According to r2SCAN+rVV10, C₄H₁₄N₂O₆P₂Zn₂ [P2₁/c] has a conduction-band effective mass of 1.30 mₑ. According to r2SCAN+U+rVV10, CsTlMn₂Cl₆ [C2/c] has a conduction-band effective mass of 3.20 mₑ. According to DFT-r2SCAN, KGaH₄ (potassium gallium hydride) [P4₂/nmc] has a conduction-band effective mass of 0.50 mₑ. According to DFT-r2SCAN, K₃Ba₂RuO₆ [C2/m] has a conduction-band effective mass of 11.00 mₑ. At the DFT-r2SCAN level, HgTeF₆ [P3̄1c] shows a conduction-band effective mass of 0.72 mₑ. At the DFT-r2SCAN level, SrCaZr₂O₆ [Cmmm] shows a conduction-band effective mass of 0.58 mₑ. According to r2SCAN+U, LiIn2TiCl6 [P-1] has a conduction-band effective mass of 5.70 mₑ. According to r2SCAN+U, Sr₂CrTiO₆ [C2/m] has a conduction-band effective mass of 0.73 mₑ. At the DFT-r2SCAN level, Li₃Mg₅GeSb₃ [R3m] shows a conduction-band effective mass of 0.30 mₑ. According to r2SCAN+rVV10, Li₂RuBr₆ [P3̄1m] has a conduction-band effective mass of 3.50 mₑ. According to r2SCAN+rVV10, C₁₁H₁₄ClN₃O [P2₁] has a conduction-band effective mass of 2.00 mₑ. At the DFT-r2SCAN level, CsBi(CO3)2 [C2/c] shows a conduction-band effective mass of 3.10 mₑ. According to r2SCAN+rVV10, K2Sm2NpSe6 [C2/m] has a conduction-band effective mass of 4.60 mₑ. According to DFT-r2SCAN, LiBaNpN₃ [Cmcm] has a conduction-band effective mass of 3.30 mₑ. According to r2SCAN+U, CaBi₂MnO₆ [R3] has a conduction-band effective mass of 1.30 mₑ. According to r2SCAN+U, Co₃P₆O₂₀ [C222₁] has a conduction-band effective mass of 30.00 mₑ. According to r2SCAN+rVV10, C₁₀H₁₀ClNO₃ [P2₁] has a conduction-band effective mass of 4.20 mₑ. At the r2SCAN+U level, Cs₃WF₈ [I4̄2m] shows a conduction-band effective mass of 3.50 mₑ. At the r2SCAN+U level, NaMnCrCl₆ [P3̄1c] shows a conduction-band effective mass of 17.00 mₑ. According to r2SCAN+rVV10, Y₄MgSe₇ [Cm] has a conduction-band effective mass of 0.60 mₑ. According to r2SCAN+U, h-dysprosium manganite has a conduction-band effective mass of 1.00 mₑ. At the DFT-r2SCAN level, LiZnVO₄ (lithium zinc vanadate) [Imma] shows a conduction-band effective mass of 5.90 mₑ. According to r2SCAN+rVV10, TlIBr₄ [C2/c] has a conduction-band effective mass of 1.20 mₑ. According to r2SCAN+rVV10, C₁₄H₈CdN₄O₄ [P2₁/c] has a conduction-band effective mass of 9.20 mₑ.